Computed values

## interstitial H near the interface of SiO2 on 4H-SiC(1-100), 5.6 Å into the amorphous SiO2 from interface 2, bonded to 1 O at charge +1, bonded to 1 O at charge -1
TASK results
remark: one site in one model; one charge is only metastable; includes a wider rearrangement of the stack; its rebonding leaves an atom further out short of a bond; involves a charge that breaks a bond of the interface's own; the H stays a proton, with its electrons on the stack's own atoms; not converged with the cell's size; its depth differs with its charge; the same calculation in HSE06 missed its lab check
transition level above valence band of 4H-SiC (0/-1): -1.04 eV